Computed values

SrTiF₅ (C2/c), Zr_Ti defect, 1-in-4 replacement by DFT-PBEsol → substitution energy E_sub -0.24 eV
Mn2CoS6 (C2/m) by PBEsol+DMFT → largest long-lived d-shell local moment in the paramagnetic state 3.121 Bohr magnetons, maximum equal-time d-shell moment 3.369 Bohr magnetons
Ti₂PtAl₃ (P6₃/mmc), neutral Ti_Al defect, 36 atoms per supercell, pure elements as reference by DFT-PBEsol → defect formation energy 0.65 eV
Fr₂LaAgBr₆ (Fm3̄m), Se_Br defect, 1-in-18 replacement by DFT-HSE06 (remark: doubtful: it includes the strain energy of another functional's geometry) → substitution energy E_sub 2.78 eV